We ran transition-state theory on r²SCAN+rVV10 on the reaction Si-N + H2O → Si-OH + H-N of one molecule with one Si-N bond in Hf2Si2O5N2 (amorphous) (at one 1.69 Å bond picked as typical, with the attacked Si bonded to 3 O and 1 N, and the leaving N to 2 Si and 1 Hf at angles of 121° and 139° to the bond) (remark: not checked against measurements; a learned potential made the glass; other bonds change too; the search is unsure in glasses with a metal; the attacked bond doesn't fully break; no tunnelling or back reaction) and found that its decadic logarithm of the rate in s⁻¹, normalised per bond, with the dissolved molecules in equilibrium with 1 bar of gas at 400 °C is -10.1 and its decadic logarithm of the rate in s⁻¹, normalised per bond, with the dissolved molecules in equilibrium with 1 bar of gas at 900 °C is -3.6. When the reaction Ge-O + H2O → Ge-OH + H-O of one molecule with one Ge-O bond in GeO2 (amorphous) (a single typical 1.76 Å bond between the attacked Ge (bound to 4 O) and the leaving O (bound to 2 Ge, bond angle 126°)) is calculated with transition-state theory on r²SCAN+rVV10 (remark: not checked against measurements; a learned potential made the glass; other bonds change too; the highest of 2 saddles; no tunnelling or back reaction), the decadic logarithm of the rate in s⁻¹, normalised per bond, with the dissolved molecules in equilibrium with 1 bar of gas at 400 °C is -0.5 and the decadic logarithm of the rate in s⁻¹, normalised per bond, with the dissolved molecules in equilibrium with 1 bar of gas at 900 °C is 1.9.